DFT results

W (tungsten) (space group Pm-3n, No. 223), vacancy-mediated migration of gold, on W's site, paired with a vacancy of W; RPBE on r²SCAN geometries (remark: the same calculation in r2SCAN missed its lab check on differences between solutes); diffusion activation energy at the equilibrium vacancy concentration 6.20 eV; E_a for diffusion at constant c_v 2.74 eV
bare, unpassivated (001) surface of the monoclinic polymorph of HfO2, C atom (bonded to 3 H and Ga; one of 2 alike) of intact adsorbed GaMe3, coverage 0.95 per nm²; r²SCAN ΔSCF on r²SCAN+rVV10 geometries (remark: not checked against measurements; the surface is metastable, as it has a lower form); C 1s CLS (ref.: C bonded to 3 H and Ga in GaMe3 gas) -0.50 eV; C 1s initial-state shift with respect to C bound to 3 H and Ga in the gas-phase GaMe3 molecule 0.53 eV; ΔE_FS(C 1s) vs. C(3 H, Ga) in GaMe3(g) -1.03 eV
O vacancy near the interface between amorphous HfO2 and monolayer WS2, HfO2 on top, 3.2 Å into the amorphous HfO2 from interface 1, total charge 0, reaction: among the atoms of the O vacancy + H2, a step that breaks Hf-H and forms Hf-H; HSE06+D3(BJ) (remark: one path at one site in one model; the start was held apart, and is no minimum; not checked against measurements); E_FS − E_IS -1.39 eV
reaction of Pt(CH3O)F5 with CH3OH to form Pt(CH3O)2F4 and HF in the gas phase; PW6B95-D3(BJ)//ωB97X-D3(BJ) (remark: the same calculation in ωB97M-V missed its lab check on activation energies; a species has a lower, rearranged form; one step's saddle wasn't found in DFT; strong spin-orbit coupling is left out); enthalpy of the activated complex at 298 K relative to the separated-reactant asymptote (triplet route, elementary step 2 of 2) -1.1 kJ mol⁻¹
monoclinic gallium oxide, substitutional tellurium on the oxygen site (TeO), charge +2, on the O site with 3 Ga at 1.84 to 1.94 Å, atom: Te with 1 O at 2.04 Å and 4 Ga at 2.53 to 3.11 Å, part of the defect; HSE06 ΔSCF on r²SCAN geometries (remark: such values missed their lab check, which had only other elements); Te 3d XPS chemical shift vs. Te on the O site (q = 0) 2.56 eV
interstitially incorporated Fe in amorphous Al2O3, charge +2, mean over cells; HSE06 on r²SCAN geometries (remark: not checked against measurements; a learned potential made the glass; the glass settles at the lowest site, which raises the barrier); migration barrier over 10 Å from the lowest-energy site 2.83 eV
Mo5Si3 (pentamolybdenum trisilicide) (space group I4/mcm, No. 140), W5Si3-type structure, in shear on (010) along [001], other stresses relaxed; DFT (r2SCAN); ε_⊥ (normal to the slip plane) at shear strain γ = 1.4% 0.0 %; ε_⊥ (normal to the slip plane) at shear strain γ = 3.5% 0.0 %; ε_⊥ (normal to the slip plane) at shear strain γ = 7% 0.2 %; ε_⊥ (normal to the slip plane) at shear strain γ = 10.5% 0.4 %; ε_⊥ (normal to the slip plane) at shear strain γ = 14% 0.6 %; ε_⊥ (normal to the slip plane) at shear strain γ = 17.5% 0.8 %
0.25 ML O(fcc)/Ir(111)-(2×2), Cl atom (bonded to Si, and to Ir of the surface) of intact adsorbed SiMeCl3, coverage 0.98 per nm²; PBEsol ΔSCF on r²SCAN+rVV10 geometries (remark: its lab check passed, but had no case like this; at best metastable, as a reacted form is lower); Cl 2p3/2 BE (vs. E_F, one-point calibration to experiment) 199.51 eV
Sr-Sn co-doped h-BN-like AlN (12.5% Sr, 12.5% Sn of cation sites), constrained to be planar, stress-free, one quasi-random Al36Sr6Sn6N48 cell; DFT (r2SCAN) (remark: not checked against measurements); cell length a 3.509 Å; c-axis lattice parameter 4.323 Å
O penetration into Ru(10-10), the most weakly bound atom of an adsorbed layer of 14.4 O atoms/nm² (10 per cell), with the others left on the surface, from its most stable site on the surface to that up to 2.15 Å deep; RPBE + harmonic transition-state theory on rescaled rev-vdW-DF2 geometries and vibrations (remark: not checked against measurements; metastable, as a structure with a displaced host atom lies lower); log10 of the rate coefficient in 1/s at 200 °C 4.6; log10 of the rate coefficient in 1/s at 300 °C 6.1; log10 of the rate coefficient in 1/s at 400 °C 7.1
rupture of the Ge–N linkage of GeF3-NH2, a molecular model of the oxidised germanium nitride surface, by the F⁻ anion in aqueous medium, 3 further explicit waters, etchant at 1 mol/L, associative path; ωB97M-V/C-PCM//B3LYP-D4 (remark: this method missed its lab check); ΔG of the reactant complex vs. separated reactants (25 °C) 31.4 kJ mol⁻¹; Gibbs free energy of the first intermediate (adduct) relative to the separated reactants at 25 °C -29.2 kJ mol⁻¹; G_rel of the 2nd TS (2 H transfers, T = 25 °C, zero at isolated reactants) -8.7 kJ mol⁻¹; ΔG of the second intermediate vs. separated reactants (adduct, 25 °C) -48.1 kJ mol⁻¹; Gibbs free energy change at 25 °C from the separated reactants to the third transition state (2 H transfers) -29.5 kJ mol⁻¹; relative Gibbs energy of intermediate 3 (adduct, 25 °C, separated reactants = 0) -56.7 kJ mol⁻¹
wurtzite AlN (space group P63mc), B on Al's site next to Li on Al's site, charge -1, spin 1/2, about C1 symmetry, nucleus: Al with 4 N at 1.87 to 1.95 Å, 1.95 Å from the atom with the most spin; PBEsol on HSE06 geometries; quadrupole coupling constant C_Q(²⁷Al) 4.87 MHz; net spin within the atom's Voronoi cell 0.000 electrons
amorphous Al2O3 sandwiched between Mo(110) electrodes with 6.2 additional O atoms/nm², added Cl atom (bonded to 2 Al at 2.22 to 2.49 Å and 1 Mo at 2.48 Å; 2.2 Å into the amorphous Al2O3 from the electrode's outer plane) at interstitial Cl (2.2 Å into the amorphous Al2O3 from the electrode's outer plane) in a stack; LAK ΔSCF on r²SCAN geometries (remark: atoms' shifts narrowly missed their lab check; one small model of the interface; the stack has a lower, rebuilt form; includes a wider rearrangement of the stack; the oxide's binding energies are probably too high); Fermi-level-referenced Cl 2p3/2 binding energy (calibrated with one measured line) 199.89 eV
alpha-alumina, substitutional magnesium on the aluminum site adjacent to substitutional nitrogen on the oxygen site (MgAl–NO), charge -1, spin 1/2, about C1 symmetry, nucleus: Mg with 5 O at 1.93 to 2.12 Å and 1 N at 2.18 Å, part of the defect, 2.18 Å from the atom with the most spin; hybrid DFT (HSE06); e²qQ/h for ²⁵Mg 4.48 MHz; nuclear quadrupole coupling asymmetry η 0.21; net spin within the atom's Voronoi cell 0.024 electrons; s-orbital spin population in the atom's PAW sphere 0.002 electrons; p-orbital spin population in the atom's PAW sphere 0.004 electrons; d-orbital spin population in the atom's PAW sphere 0.003 electrons
the gas-phase ion-pair formation e⁻ + Sc(NHMe)3 → Sc(NHMe)2⁺ + NHMe⁻ + e⁻; r²SCAN-D4//ωB97X-D3(BJ) (remark: not checked against measurements); E_th (thermochemical, 0 K) 8.92 eV
HfZrO4 (space group Pc), La on Hf's site next to W on Hf's site, polar orthorhombic phase, Hf and Zr in alternate (001) planes, charge -2, spin 3/2, about C1 symmetry, nucleus: Zr with 7 O at 2.08 to 2.22 Å, 3.43 Å from the atom with the most spin; PBEsol on HSE06 geometries; net spin within the atom's Voronoi cell 0.016 electrons
perovskite-structured RbTaO3, stress-free, space group Pm-3m, pseudocubic axes a ≤ b ≤ c, single domain at 0 K and fixed strain; DFT (LDA) (remark: the same calculation in r2SCAN+rVV10 missed its lab check; a very soft mode makes the permittivity uncertain along one axis; functionals disagree over twofold along one direction; functionals disagree on whether it's polar; the soft mode is very sensitive to the pseudopotentials); smallest principal component of the static permittivity tensor 1060
H-capped GaP(001)-2×2, neutral Se atom on P's site, one H on each dimer, 1.18 nm² cell; r²SCAN+rVV10 (remark: this method missed its lab check; includes a rearrangement of the surface); segregation energy from the ninth atomic layer to the top atomic layer (a covered site) (negative if favourable) -0.56 eV; segregation energy from the ninth atomic layer to the top atomic layer (a threefold site next to one anion) (negative if favourable) -1.19 eV
BaTiO3 in the perovskite structure with 1 La and 1 N substituting for Ba and O, respectively, per 8 f.u., lowest arrangement found, stress-free, space group Cm, pseudocubic axes a ≤ b ≤ c; DFT (PBEsol) (remark: the same calculation in PBEsol on the r2SCAN+rVV10 structure missed its lab check); ε_∞,aa 6.34; ε^∞_bb 6.34; optical permittivity ε_∞ along c 6.36
the reaction Rh(CO)2* → Rh(CO)* + CO* on Al/Rh-terminated RhAl(110) precovered with 11.9 Al per nm², 1.01 nm² cell; harmonic transition-state theory on optB88-vdW//rev-vdW-DF2 (remark: the same calculation in rev-vdW-DF2 missed its lab check on clean surfaces' barriers; the barrier may be too high, as the path starts above the reactants' lowest state); log10 of the forward rate constant in s⁻¹ at 200 °C 5.1; log10 of the forward rate constant in s⁻¹ at 300 °C 6.3; log10 of the forward rate constant in s⁻¹ at 400 °C 7.2
hydroxylated anatase TiO2(001) surface (4.7 terminal OH/nm²), Ti atom (in C2H7O3Ti; bonded to 3 O, and to 2 O of the surface) of the adsorbed product of the step O-Ti(OMe)3* + H2O → O-Ti(OH)(OMe)2* + MeOH (earlier: Ti(OMe)4 monomer binds at O-H and loses OMe as MeOH), coverage 0.78 per nm²; r²SCAN ΔSCF on r²SCAN+rVV10 geometries (remark: its lab check passed, but had no case like this; the real surface's full reconstruction is left out; its calibration, in a metal, may not carry over; the product may have lower forms; less sure for a transition metal in a compound); Ti 2p3/2 binding energy (referenced to the vacuum level of the adsorbate-free surface, calibrated to one measured line) 463.09 eV
SiH3N(CH3)2 adsorbed on a silicon-terminated NbSi2(10-12) slab precovered with 5.2 iodine atoms per nm², 1.53 nm² cell; optB88-vdW//rev-vdW-DF2 (remark: the same calculation in rev-vdW-DF2 missed its lab check on clean surfaces; an adsorbed state may be short-lived); energy of adsorption (negative = exothermic) -0.79 eV
rock salt AlN with Be on 12.5% of the cation sites and Ti on 12.5% of the cation sites, stress-free, one quasi-random Al36Be6Ti6N48 cell; r²SCAN+rVV10; average effective coordination number of N 5.5; mean N bond length 1.997 Å
Mg at the Σ9 (114)[1-10] symmetric tilt grain boundary in fcc Rh, substituting for Rh, 3.26 solute atoms per nm²; DFT (r2SCAN); minimum Mg-Mg distance 2.69 Å; minimum Mg-Rh internuclear distance 2.75 Å; Bader charge of the Mg solute 1.59 e; solute-induced expansion normal to the boundary (relative to the clean boundary) 0.09 Å
substitutional Co on the Al site of the Σ9(221)[1-10] symmetric tilt grain boundary in CsCl-type NiAl, 1.35 solute atoms per nm²; DFT (r2SCAN) (remark: not checked against measurements; a lower structure may exist); E_seg (best site, relative to the matching site in bulk NiAl, negative if bound) -0.21 eV
adsorbate-free Ag(111), N atom (in H3N2; bonded to H and N, and to 2 Ag of the surface) of the adsorbed product of the step N2H4 → NHNH2* + H* (N2H4 dissociates at a bond to H), coverage 0.87 per nm²; r²SCAN ΔSCF on r²SCAN+rVV10 geometries (remark: the product may have lower forms); N 1s BE (vs. E_F, one-point calibration to experiment) 397.92 eV
combined attack of H3PO4(aq) and H3O⁺(aq) that cleaves the Si–N bond in silicon nitride modeled as the cluster Si(NHSiH3)(NH2)2-NH2, 3 further explicit waters, etchant at 1 mol/L, its parts already together, associative path; LC-ωPBE-D3(BJ)/SMD//B3LYP-D4 (remark: this method missed its lab check); ΔG of the reactant complex vs. separated reactants (25 °C) -44.1 kJ mol⁻¹; G(TS1) − G(separated reactants) for Si–O formation at 25 °C -30.8 kJ mol⁻¹; Gibbs free energy of the first intermediate (adduct) relative to the separated reactants at 25 °C -102.3 kJ mol⁻¹; ΔG of the second intermediate vs. separated reactants (adduct, 25 °C) -106.1 kJ mol⁻¹; free energy of the second transition state (Si–N bond breaking) relative to the isolated reactants at 25 °C -64.0 kJ mol⁻¹; free energy of the product complex with respect to the isolated reactants at 25 °C -169.5 kJ mol⁻¹
a-In-Zn-O (cation ratio In:Zn = 1:5), O atom (bonded to 5 Zn; to 4 Zn without the defect; 3.49 Å from the defect) at an O vacancy (charge +2; the missing O was bonded to 4 Zn; nearest metals Zn at 2.0 Å, Zn at 2.1 Å, Zn at 2.3 Å, Zn at 2.5 Å and Zn at 3.3 Å); DFT (r2SCAN) (remark: not checked against measurements; a learned potential made the glass; includes a lasting rearrangement of the glass; without the cell's charged background, about 0.2 eV higher per unit of positive charge; with the core hole its sign may differ); initial-state O 1s core-level shift (CLS) from the mean O binding energy in the defect-free film 0.36 eV; O 1s binding energy shift in the initial-state approximation, relative to the same atom without the defect 0.09 eV
a-Ga-Zn-O (cation ratio Ga:Zn = 1:5), Zn atom (bonded to 4 O; 2.89 Å from the defect) at interstitial H (charge -1; as a hydroxyl; nearest metals Ga at 2.2 Å, Ga at 2.5 Å, Zn at 2.6 Å, Zn at 2.6 Å and Zn at 2.9 Å); LAK on r²SCAN geometries (remark: such values missed their lab check; a learned potential made the glass; it may ionize in a larger cell; metals trap two of the electrons, and in HSE06 such forms are almost never as stable as charge +1); nuclear quadrupole coupling constant C_Q of ⁶⁷Zn -20.9 MHz
3C-SiC (space group F-43m), Cr on Si's site, net spin 1 μB at charge +1 and 2 μB at charge 0; hybrid DFT (HSE06) (remark: such barriers missed their lab check, and real ones can be far lower); classical thermal barrier for electron capture from the 1D configuration-coordinate model, starting charge state +1 2.13 eV; Marcus barrier for conduction-band electron capture by the +1 charge state 2.26 eV; classical h⁺ capture barrier (CCD curve crossing, q_initial = 0) 0.03 eV; Marcus hole-capture barrier, q = 0 0.03 eV
adsorbate-free Co(0001), Hf atom (bonded to 4 F, and to 2 Co of the surface) of intact adsorbed HfF4, coverage 1.19 per nm²; RPBE ΔSCF on r²SCAN+rVV10 geometries (remark: its lab check passed, but had no case like this; its calibration, in a metal, may not carry over; less sure for a transition metal in a compound); Hf 4f7/2 BE (vs. E_F, one-point calibration to experiment) 16.23 eV
rocksalt SrO/BaO (111) superlattice, 2 and 2 cation planes in turn, stress-free, space group R-3m; r²SCAN+rVV10 (remark: not checked against measurements); mean strontium–ligand distance 2.610 Å; minimum bond length around Sr 2.609 Å; effective CN of Sr atoms 6; Δr_max(Sr) from the ideal site 0.10 Å; mean barium–ligand distance 2.724 Å; minimum bond length around Ba 2.724 Å